Computed values

* Mn_Al at the CSL interface between Al3Sc(111) and 3C-SiC(111) with Si termination of the 3C-SiC, most stable site, solute coverage 1 atom per 1.16 nm², 4:13 coincidence cell, 13.9° rotation, SiC strained 4.1% and 4.1%: DFT (r2SCAN) (remark: an idealized interface, with no sites tried inside the SiC) V_Voronoi of the Mn solute 17.3 Å3